Computed values

## tetragonal C16H24AgKN4O12 (I4/m)
r²SCAN+rVV10 results
avg. Bader vol. (K): 21.9 Å^3
avg. Bader vol. (Ag): 16.1 Å^3
avg. Bader vol. (C): 7.0 Å^3
avg. Bader vol. (O): 18.0 Å^3
avg. Bader vol. (N): 11.5 Å^3
avg. Bader vol. (H): 4.7 Å^3

## tetragonal Ca2NiRh4Sb3 (P-4m2)
r²SCAN results
bulk modulus B_0: 116 GPa

## monoclinic Y2Sc5 (C2/m)
r²SCAN results
magnetization M: 0.0 Bohr magnetons per atom

## rhombohedral Mg2Pt3O8 (R-3m)
r²SCAN results
formation energy: -1.3 eV per atom

## tetragonal Bi14WO24 (I4/m)
r²SCAN results
Bi 6s PDOS at E_F (states/eV/Bi atom): 0.099
Bi 6p PDOS at E_F (states/eV/Bi atom): 0.038
W 5d PDOS at E_F (states/eV/W atom): 0.38
O 2p PDOS at E_F (states/eV/O atom): 0.23

## tetragonal SrPd4SbP2 (P4/mmm)
r²SCAN results
average net Bader charge per Sr atom: 1.41 e
average net Bader charge per Pd atom: -0.26 e
average net Bader charge per Sb atom: 0.48 e
average net Bader charge per P atom: -0.41 e

## trigonal CaCo2F6 (P-31m)
r²SCAN+U results
VB effective density of states at 300 K: 1.2e+21 cm⁻³
spacing between the uppermost valence band and the next one of like spin: 0.00 eV
absolute energy difference between the majority- and minority-spin VBMs: 0.72 eV

## orthorhombic Rb2MoS4 (rubidium tetrathiomolybdate) (Pnma)
r²SCAN+rVV10 results
effective electron mass in the b direction: 0.76 m0
effective electron mass in the c direction: 1.6 m0
electron effective mass along the a axis: 1.7 m0

## orthorhombic Ba2MgAg (Amm2)
r²SCAN results
plasma frequency ω_p: 2.78 eV
root-mean-square Fermi velocity: 3.94 ×10⁵ m/s
bulk resistivity × electron mean free path: 27.2 ×10⁻¹⁶ Ω m²
smallest principal plasma frequency: 2.32 eV
plasma frequency along the direction where it is highest: 3.02 eV
product of resistivity and electron mean free path along the most favourable axis: 22.6 ×10⁻¹⁶ Ω m²

## tetragonal Rh3Ir (P4/mmm)
r²SCAN results
n(Rh 4d) per atom summed over filled states: 8.1
E_F-referenced center of mass of the occupied Rh 4d partial DOS: -3.17 eV
n(Ir 5d) per atom summed over filled states: 7.8
E_F-referenced center of mass of the occupied Ir 5d partial DOS: -3.82 eV

## monoclinic Ag9Ge2O8I (C2/m)
HSE06 results
calculated band gap: 0.6 eV

## monoclinic Rh3PtSn4 (Pm)
r²SCAN results
elastic tensor component C11: 252 GPa
elastic tensor component C12: 131 GPa
elastic tensor component C13: 114 GPa
elastic tensor component C22: 158 GPa
elastic tensor component C23: 99.5 GPa
elastic tensor component C33: 125 GPa

## SrLaMg2 (Fm-3m)
r²SCAN results
unscreened free-electron (Drude) plasma energy: 3.44 eV
lowest plasmon energy: 9.69 eV
plasmonic quality factor −ε_1/ε_2 at 633 nm: 0.44
solar absorptance α_s (opaque): 41 %
luminous transmittance of a 10 nm thick film: 39 %
mean ε2 over 800–2500 nm (interband only, no Drude term): 29

## cubic Ba2MgSbO6 (Fm-3m)
r²SCAN results
magnitude of the spin contribution to the oxygen magnetic moment in the presence of SOC: 0.16 μ_B
total spin moment M_spin with spin–orbit coupling (SOC): 1.00 μB per formula unit

## Cu6WSiS8 (P63mc)
r²SCAN results
avg. Bader vol. (Cu): 13.4 Å^3
avg. Bader vol. (W): 13.5 Å^3
avg. Bader vol. (Si): 6.3 Å^3
avg. Bader vol. (S): 24.5 Å^3

## orthorhombic Sr2AgUS5 (Cmc2_1)
r²SCAN+rVV10 results
V/N: 24 Å³/atom

## cubic Fr2NaGdI6 (Fm-3m)
r²SCAN + SOC results
orbital magnetic moment of gadolinium with spins along the a axis: 0.023 μ_B

## orthorhombic Y5Mo2C7 (Cmmm)
r²SCAN results
molybdenum electric field gradient (V_zz): -17.3 ×10²¹ V/m²
Mo quadrupolar asymmetry parameter η_Q: 0.68
magnitude of C_Q(Mo): 9.19 MHz
highest Mo NQR frequency: 2.57 MHz

## tetragonal Ca2La2Co (P4/mmm)
r²SCAN results
volume-normalized absorption cross section of a small nanosphere in water (400–700 nm): 25 μm²/μm³
volume-normalized absorption cross section of a small nanosphere in water (700–1350 nm): 6.5 μm²/μm³

## hexagonal Sc3Pd2Ag3 (P-62m)
r²SCAN results
optical dielectric constant (real part, 633 nm): -5.5
dielectric loss factor ε″ at 633 nm wavelength: 14

## triclinic Li7Nb8O24 (P1)
r²SCAN results
m* of holes at 6° from the a-axis: 4.0 m0
hole effective mass along a direction 7° from [011]: 8.5 m0
hole effective mass along a direction 2° from [01−1]: 37 m0

## monoclinic BaZnSbF7 (P2_1/c)
r²SCAN results
V/N: 15 Å³/atom

## orthorhombic BaSrSnSe4 (Ama2)
r²SCAN+rVV10 results
energy above the hull (EAH): 20 meV atom⁻¹
cohesive energy (E_coh): 4.20 eV per atom
mass density: 4.85 g/cm³
ΔE_f with SOC: -1.568 eV per atom

## Pd12Pt5Ag (C2/m)
r²SCAN results
V/N: 15 Å³/atom